DFT results

## SiMe3Cl adsorbed on GaN(0001), with three F for every four top Ga atoms, coverage 0.95 per nm², intact
RPBE-D3//r2SCAN+rVV10 results
remark: not checked against measurements; the slab has an unscreened polarization field; at best metastable, as a reacted form is lower in r2SCAN+rVV10; a bond of the surface opens
adsorption energy (negative if bound): -1.24 eV

## SiH3CH3 on CoSi(100), Co/Si-terminated, precovered with EtCp at 1.9 nm⁻², 1.56 nm² cell
r2SCAN+rVV10//rev-vdW-DF2 results
remark: the same calculation in rev-vdW-DF2 missed its lab check on clean surfaces; it may split as it lands; the slab's lower magnetic state isn't used
adsorption energy E_ads (negative = bound): -1.35 eV

## N2H4 adsorbed on Mo(321) precovered with 6.3 I per nm², 1.11 nm² cell
optB88-vdW//rev-vdW-DF2 results
remark: the same calculation in rev-vdW-DF2 missed its lab check on clean surfaces
adsorption energy E_ads (negative = bound): -1.47 eV
change in adsorption energy relative to the clean surface (positive = weaker binding): 0.38 eV

## Ru(C6H6)(chd) adsorbed on Al-terminated RuAl(100) precovered with 1.9 CH3CH(CH2)CH3 per nm², 1.61 nm² cell, chd: 1,3-cyclohexadiene
optB88-vdW//rev-vdW-DF2 results
remark: the same calculation in rev-vdW-DF2 missed its lab check on clean surfaces
adsorption energy E_ads (negative = bound): -0.98 eV

## SiH3CH3 adsorbed on the Si-terminated (111) face of C54-type TiSi2 after preadsorption of 15.4 F atoms per nm², 1.36 nm² cell
optB88-vdW//rev-vdW-DF2 results
remark: the same calculation in rev-vdW-DF2 missed its lab check on clean surfaces; the surface itself rearranges; the layer rearranges into a lower form than its reference; the layer has a lower arrangement that the search missed; may include a further rebuilding of the surface
adsorption energy E_ads (negative = bound): -0.38 eV

## Al(CH3)3 adsorbed on the Al-terminated Al3Ta(110) surface pre-covered by 8.6 Cl nm⁻², 1.4 nm² cell
optB88-vdW//rev-vdW-DF2 results
remark: the same calculation in rev-vdW-DF2 missed its lab check on clean surfaces; the surface itself rearranges; the layer rearranges into a lower form than its reference; the layer has a lower arrangement that the search missed; may include a further rebuilding of the surface
adsorption energy E_ads (negative = bound): -0.70 eV

## Al(CH3)3 adsorbed on Al/Ni-terminated NiAl(110) precovered with 2.4 dmap per nm², 1.64 nm² cell, dmap: 1-dimethylamino-2-propoxide
RPBE//rev-vdW-DF2 results
remark: the same calculation in rev-vdW-DF2 missed its lab check on clean surfaces; the layer has a lower arrangement that the search missed
adsorption energy E_ads (negative = bound): 0.27 eV

## N2H4 adsorbed on Ru(10-15) precovered with 1.8 (Cp) per nm², 1.69 nm² cell
optB88-vdW//rev-vdW-DF2 results
remark: the same calculation in rev-vdW-DF2 missed its lab check on clean surfaces
adsorption energy E_ads (negative = bound): -1.66 eV

## Ir(acac)3 adsorbed on Ir(111) precovered with 3.1 C2H5 per nm², 1.61 nm² cell, acac: acetylacetonate
r2SCAN+rVV10//rev-vdW-DF2 results
remark: the same calculation in rev-vdW-DF2 missed its lab check on clean surfaces
adsorption energy E_ads (negative = bound): -2.06 eV
change in adsorption energy relative to the clean surface (positive = weaker binding): 1.00 eV

## aniline adsorbed on diamond(111), with one H on each top C atom, coverage 1.14 per nm², intact
rev-vdW-DF2//r2SCAN+rVV10 results
remark: not checked against measurements
adsorption energy (negative if bound): -0.45 eV

## CoCp2 adsorbed on fluorinated β-Ga2O3(010), with 2.9 terminal F and 8.7 bridging F per nm², coverage 0.73 per nm², intact
HSE06-D3//r2SCAN+rVV10 results
remark: not checked against measurements; the surface is metastable, as it has a lower form; a bond of the surface opens
adsorption energy (negative if bound): -1.80 eV

## PH3 on the (101) surface of α-cristobalite SiO2 carrying 4.9 NH2 groups per nm², coverage 0.61 per nm², intact
ωB97M-V//r2SCAN+rVV10 results
remark: not checked against measurements; the surface is metastable, as it has a lower form
adsorption energy (negative if bound): -0.31 eV

## SiH4 adsorbed on the Si-terminated TaSi2(10-12) surface pre-covered by 6.5 I nm⁻², 1.53 nm² cell
optB88-vdW//rev-vdW-DF2 results
remark: the same calculation in rev-vdW-DF2 missed its lab check on clean surfaces; the surface itself rearranges; an adsorbed state may be short-lived; the search may have missed a lower arrangement of the layer
adsorption energy E_ads (negative = bound): -0.23 eV

## H2O2 adsorbed on bare monoclinic HfO2(001), coverage 0.95 per nm², intact
ωB97M-V//r2SCAN+rVV10 results
remark: the surface is metastable, as it has a lower form; at best metastable, as a reacted form is lower in r2SCAN+rVV10; a bond of the surface opens
adsorption energy (negative if bound): -1.69 eV

## CuI/Al-terminated θ-CuAl2(001) with 15.7 Al nm⁻² preadsorbed, 1.46 nm² cell
r2SCAN+rVV10//rev-vdW-DF2 results
remark: the same calculation in rev-vdW-DF2 missed its lab check on clean surfaces; the surface itself rearranges; it may split as it lands
adsorption energy E_ads (negative = bound): -3.96 eV
change in adsorption energy relative to the clean surface (positive = weaker binding): -0.45 eV

## MoCl5 on Ge(100)-(2×1) where every dimer carries one OH on one atom and one H on the other, the OH always on the same side of the row, coverage 0.78 per nm², intact
r2SCAN+rVV10 results
remark: not checked against measurements; a bond of the surface opens
adsorption energy (negative if bound): -1.97 eV

## aniline adsorbed on β-Si3N4(0001) with 6.0 Si-H and 6.0 NH per nm², coverage 0.67 per nm², intact
rev-vdW-DF2//r2SCAN+rVV10 results
remark: not checked against measurements
adsorption energy (negative if bound): -0.60 eV

## AlCl on the Al/Rh-terminated (110) surface of RhAl at an initial Al(CH3) coverage of 5.9 nm⁻², 1.01 nm² cell
optB88-vdW//rev-vdW-DF2 results
remark: the same calculation in rev-vdW-DF2 missed its lab check on clean surfaces
adsorption energy E_ads (negative = bound): -2.16 eV
change in adsorption energy relative to the clean surface (positive = weaker binding): 0.81 eV

## ScI3 on the Al/Sc-terminated (111) surface of Al3Sc at an initial CH3CH(CH2)CH3 coverage of 3.4 nm⁻², 1.16 nm² cell
optB88-vdW//rev-vdW-DF2 results
remark: the same calculation in rev-vdW-DF2 missed its lab check on clean surfaces; the layer rearranges into a higher form than its reference, and a lower one may exist
adsorption energy E_ads (negative = bound): -1.27 eV
change in adsorption energy relative to the clean surface (positive = weaker binding): 2.38 eV

## SiMe3(NHSiMe3) adsorbed on chlorinated rutile TiO2(110), with 2.6 terminal Cl and 2.6 bridging Cl per nm², coverage 0.87 per nm², intact
r2SCAN+rVV10 results
remark: not checked against measurements; depends on the slab's thickness
adsorption energy (negative if bound): -0.90 eV

## adsorbed MoO2I2 on the Mo–Si-terminated t-MoSi2(110) surface (t = tetragonal)
rev-vdW-DF2 results
remark: this method missed its lab check
adsorption energy E_ads (negative = bound): -4.47 eV
formation energy referenced to solid Mo and gas-phase HI, H2O and H2: -5.05 eV

## Al(acac)(CH3)2(ads) on Cu(111), acac: acetylacetonate
r2SCAN+rVV10//rev-vdW-DF2 results
remark: the same calculation in rev-vdW-DF2 missed its lab check
adsorption energy E_ads (negative = bound): -0.95 eV
formation energy referenced to solid Al and gas-phase CH4, H2O and H2: 4.42 eV

## H2 on the Si-terminated IrSi(011) surface (axes b < a < c) with a precoverage of 15.3 Si per nm², 1.57 nm² cell
RPBE//rev-vdW-DF2 results
remark: the same calculation in rev-vdW-DF2 missed its lab check on clean surfaces; a stray imaginary mode, so a lower structure may lie near; the layer is metastable
adsorption energy E_ads (negative = bound): 0.03 eV
change in adsorption energy relative to the clean surface (positive = weaker binding): 0.01 eV

## SiCl4 on Ni-terminated δ-Ni2Si(100) (b < a < c setting) with 7.6 O nm⁻² preadsorbed, 1.05 nm² cell
r2SCAN+rVV10//rev-vdW-DF2 results
remark: the same calculation in rev-vdW-DF2 missed its lab check on clean surfaces; the surface itself rearranges; the layer rearranges into a lower form than its reference; may include a further rebuilding of the surface
adsorption energy E_ads (negative = bound): -0.97 eV
change in adsorption energy relative to the clean surface (positive = weaker binding): 0.17 eV

## PH3 adsorbed on AlN(0001), with three F for every four top Al atoms, coverage 1.00 per nm², intact
HSE06-D3//r2SCAN+rVV10 results
remark: not checked against measurements; the slab has an unscreened polarization field; a bond of the surface opens
adsorption energy (negative if bound): -2.00 eV

## Si3H8 on the Si-terminated CoSi2(111) surface with a precoverage of 3.4 EtCp per nm², 1.49 nm² cell
rev-vdW-DF2 results
remark: this method missed its lab check on clean surfaces; the layer has a lower arrangement that the search missed
adsorption energy E_ads (negative = bound): -0.45 eV

## MoO2Cl2 adsorbed on bare 4H-SiC(11-20), coverage 0.93 per nm², intact
HSE06-D3//r2SCAN+rVV10 results
remark: the same calculation in r2SCAN+rVV10 missed its lab check; partly dissociated, with a bond stretched by over 18%
adsorption energy (negative if bound): -5.54 eV

## SiH3CH3 on CH2CHCH2-covered, Si-terminated NiSi2(111) (CH2CHCH2 coverage 5.2 nm⁻²), 1.15 nm² cell
RPBE//rev-vdW-DF2 results
remark: the same calculation in rev-vdW-DF2 missed its lab check on clean surfaces; the surface itself rearranges; the layer has a lower arrangement that the search missed; the search may have missed a lower arrangement of the layer
adsorption energy E_ads (negative = bound): 0.14 eV
change in adsorption energy relative to the clean surface (positive = weaker binding): 0.00 eV

## WOCl4 on the Si-precovered (14.5 atoms nm⁻²), Si-terminated tetragonal WSi2(112) surface, 1.24 nm² cell
optB88-vdW//rev-vdW-DF2 results
remark: the same calculation in rev-vdW-DF2 missed its lab check on clean surfaces; the surface itself rearranges; the layer rearranges into a lower form than its reference; the search may have missed a lower arrangement of the layer
adsorption energy E_ads (negative = bound): -1.93 eV

## NHNH adsorbed on Rh(100)
r2SCAN+rVV10//rev-vdW-DF2 results
remark: the same calculation in rev-vdW-DF2 missed its lab check
adsorption energy E_ads (negative = bound): -3.47 eV
formation energy (reference species: NH3(g), H2(g)): 0.11 eV

## HI on η2-CuAl(001) with mixed Al/Cu termination (cell axes ordered b < c < a)
rev-vdW-DF2 results
remark: this method missed its lab check; some starts fell apart, so it may be short-lived
adsorption energy E_ads (negative = bound): -0.38 eV

## Pt(CH3)2(CO)2 on Si-terminated PtSi(011) (cell axes b < a < c) pre-covered with 5.7 Cl/nm², 1.58 nm² cell
optB88-vdW//rev-vdW-DF2 results
remark: the same calculation in rev-vdW-DF2 missed its lab check on clean surfaces; the surface itself rearranges
adsorption energy E_ads (negative = bound): -0.54 eV